Simulation summary

* diffusion of Ti in bulk bcc Mo: DFT-r2SCAN (remark: this method missed its lab check) E<sub>m</sub> of the substitutional Ti–Mo vacancy pair 1.49 eV